DFT results

Task: estimate the PBEsol result for polar orthorhombic (Pca21) Hf0.5Zr0.5O2 with Y on 6.25% of the cation sites and compensating vacancies on 1.56% of the O sites ((001) film at +2% biaxial strain, one quasi-random Hf15Zr15Y2O63 cell, single domain, axis 1 the long one and 3 along the polarization as counted from fluorite) (remark: not checked against measurements).
Answer: piezoelectric strain coefficient d33,f of a clamped thin film, normal to the film plane -5.76 pm/V

Q: What does LAK give for As2BaPd in Cmcm, orthorhombic (crystal structure from r2SCAN, cell edges c, a, b in order of increasing length)?
A: The ⟨vF⟩ is 7.03 ×10⁵ m/s.

Q: What does ωB97X-D3(BJ) give for the transition state of the gas-phase reaction HfCp2Cl2 + Si(OH)(CH3)(OSiH3)2 → Hf(OSi(CH3)(OSiH3)2)CpCl2 + CpH (singlet path; second reactant: a molecular model of a silanol beside a methyl; surface modeled: a low-k organosilicate)?
A: The unsigned imaginary frequency νi is 1230 cm⁻¹ and the overall charge on the first reactant's atoms by Hirshfeld (stockholder) partitioning is 0.14 e.

Q: What does rev-vdW-DF2 give for (CH3)2NNH2 adsorbed on Mo/N-terminated β-Mo2N(001) (remark: this method missed its lab check)?
A: The ΔE_ads (negative for stable adsorption) is -1.85 eV and the formation energy relative to CH4(g), NH3(g) and H2(g) is 1.54 eV.

Q: What does rev-vdW-DF2 give for CH3NCH2 adsorbed on the Ni(111) surface (remark: this method missed its lab check on binding energies)?
A: The adsorption Gibbs free energy ΔG_ads(T, p) at T = 200 °C and p = 10 Pa, harmonic approximation is -0.01 eV, the adsorption Gibbs free energy ΔG_ads(T, p) at T = 300 °C and p = 10 Pa, harmonic approximation is 0.26 eV and the adsorption Gibbs free energy ΔG_ads(T, p) at T = 400 °C and p = 10 Pa, harmonic approximation is 0.53 eV.

Q: What does r2SCAN give for an O atom (bonded to 2 In and 1 Zn at 1.92 to 2.15 Å) in amorphous In-Ga-Zn oxide (In:Ga:Zn = 3:1:2) (defect-free, quenched sample 4) (remark: such values missed their lab check; a learned potential made the glass; the sign means little, as η is near 1)?
A: The ¹⁷O C_Q is -4.84 MHz and the asymmetry parameter η of the electric field gradient tensor is 0.96.

Task: estimate the r2SCAN-D4/SMD//B3LYP-D4 result for the oxidation by CH3COOOH in aqueous solution of the Ge–Si bond in SiGe under native oxide (modeled as a Ge(OSiH3)(SiH3)2-SiH3 cluster) (3 more waters included explicitly, 1 mol dm⁻³ etchant, oxidation proceeds stepwise) (remark: this method missed its lab check; the change with temperature is unreliable; ωB97M-V's barriers for Ge and SiGe are far above those from measured etch rates).
Answer: decadic logarithm of the Eyring–Polanyi rate per bond in s⁻¹ at 80 °C with etchant at 1 mol dm⁻³ 0.6

Q: What does TASK on r2SCAN geometries give for β-Ga2O3 (C2/m) with Ce on 2.5% of the Ga sites (9.5×10²⁰ cm⁻³) (periodic array of neutral dopants, site beside 6 O, at the undoped r2SCAN lattice, no spin-orbit coupling) (remark: not checked against measurements; dopant states pin the Fermi level, so the carrier count is an estimate)?
A: The magnetic moment per dopant atom is 0.86 μB, the μ(Ce) is 0.82 μB and the magnetization on the sites adjacent to Ce is -0.04 μB.